DFT results

Task: estimate the DFT-HSE06 result for PdCo3SiGe3 [Cm] (-0.8% biaxial strain in the (100) plane).
Answer: V/N 13.2 Å³/atom

Task: estimate the DFT (LDA) result for Pb4Sn2Se5Te [P3m1].
Answer: V/N 28.3 Å³/atom

Q: What does DFT-r2SCAN give for W3MoO12 [Pmm2] (+1% biaxial strain in the (010) plane)?
A: The V/N is 14.2 Å³/atom.

Q: What does DFT-r2SCAN give for TaV2Nb2Si10 [I4/mmm] (under 7.5 GPa)?
A: The V/N is 13.3 Å³/atom.

Task: estimate the DFT-PBEsol result for PbGe7SeTe7 [Cm].
Answer: V/N 26.6 Å³/atom

Task: estimate the EAM (force field) result for Cu2Al5 [R-3m] (+1.6% biaxial strain in the (0001) plane).
Answer: V/N 15.6 Å³/atom

Q: What does DFT-PBEsol give for PbHgTe2 [P4/mmm]?
A: The V/N is 28.8 Å³/atom.

Q: What does optB88-vdW give for HfNbS4 [P2/m]?
A: The V/N is 20.9 Å³/atom.